DFT results

* Hf<sub>2</sub>Zr<sub>2</sub>CN<sub>3</sub> (P3m1, trigonal), Zr-site Sn (next to 6 N), 1 out of 8: PET-OMAD-S (machine-learned potential) substitutional energy 6.1 eV